HSE06 run on Sc2InGaO6 [R3], -1% uniaxial strain along [0001] finished: calculated Eg = 5.01 eV
GGA-PBE run on CdS [P63/mmc, hexagonal] finished: relative energy vs. the wurtzite polymorph = 177.6 meV per atom
GGA-PBE run on Ge2Nb [I4/mmm, tetragonal], starting from the Immm structure finished: N(EF) = 0.312 states/eV per atom, avg. Fermi velocity vF = 7.110 10⁵ m/s, total energy with respect to the Fddd structure = 32.23 meV per atom
rev-vdW-DF2 run on Sb2SnTe4 [R-3m, rhombohedral], (0001) biaxial strain, ε = -0.8% finished: elastic strain energy = 0.894 meV per atom, mean in-plane normal stress in the tension-positive convention = -0.546 GPa